First-principles data

When the reaction Hf-O + HCl → Hf-Cl + H-O of one molecule with one Hf-O bond in Hf2Si2O5N2 (amorphous) (at a single Hf–O bond (length 1.96 Å) picked for a low-lying product, the Hf attacked having 6 O bonded and the O leaving having 2 Hf, angled 147° to the bond, product structure) is calculated with r2SCAN+rVV10 (remark: a learned potential made the glass; other bonds change too; the molecule splits at another bond first; the attacked bond doesn't fully break), the internuclear distance r between the attacked hafnium and the leaving oxygen is 2.16 Å, the Hf(attacked)–Cl(molecule) distance is 2.60 Å, the Cl–H distance (Cl from the molecule, H the transferred atom) is 4.37 Å and the r(leaving O···transferred H) is 1.02 Å.